Computed values

beta-trisilicon tetranitride, substitutional zinc on the silicon site (Zn_Si), Q = -1, S = 1/2, point group ~Cs by DD-PBE0 on HSE06 geometries → net spin on all the N atoms 0.98 electrons, net spin on all the Si atoms 0.01 electrons, net spin on all the Zn atoms 0.01 electrons
sinoite (disilicon dinitride oxide), nitrogen vacancy (V_N), spin-1/2 center with charge -2 and roughly C1 symmetry by DD-PBE0 on HSE06 geometries → net spin on all the N atoms 0.21 electrons, net spin on all the O atoms 0.11 electrons, net spin on all the Si atoms 0.68 electrons
alpha-quartz silicon(IV) oxide, nitrogen–nitrogen complex (N_O–N_O), spin-1/2 center with charge +1 and roughly C1 symmetry by HSE06 → net spin on all the N atoms 0.91 electrons, net spin on all the O atoms 0.07 electrons, net spin on all the Si atoms 0.02 electrons
diamond cubic elemental silicon [Fd-3m], oxygen–nitrogen complex (O_i–N_Si), spin-1/2 center with charge 0 and roughly C1 symmetry by DD-PBE0 on HSE06 geometries → net spin on all the N atoms 0.06 electrons, net spin on all the O atoms 0.01 electrons, net spin on all the Si atoms 0.94 electrons
wurtzite zinc monoxide, vacancy–nitrogen complex (V_Zn–N_O), charge state +1, total spin 1, approximate point group C1 by HSE06 → net spin on all the N atoms 0.87 electrons, net spin on all the O atoms 0.96 electrons, net spin on all the Zn atoms 0.17 electrons
monoclinic zirconium(IV) oxide [P2_1/c], substitutional nitrogen on the oxygen site (N_O), q = 0, S = 1/2, 3-fold coordinated O site with a mean Zr–O distance of 2.09 Å, approximate C1 symmetry by DD-PBE0 on HSE06 geometries (remark: this charge is never the stable one) → net spin on all the N atoms 0.84 electrons, net spin on all the O atoms 0.16 electrons, net spin on all the Zr atoms 0.00 electrons